Calculated properties

[vdW-DF-cx] zinc-blende SnC in F-43m: modulus of rigidity (Hill average) = 80.05 GPa, modulus of elasticity (Hill average) = 194.9 GPa, elastic tensor component C11 = 186.5 GPa, elastic tensor component C12 = 79.34 GPa, elastic tensor component C44 = 104.8 GPa, Poisson's ratio (Voigt–Reuss–Hill average) = 0.218
[MACE-MPA-0 (machine-learned potential)] monoclinic NbSiC2 in Cm, monoclinic: modulus of rigidity (Hill average) = 57.96 GPa, modulus of elasticity (Hill average) = 154.0 GPa, Γ-point frequency of the computational cell's topmost phonon branch = 564.2 cm⁻¹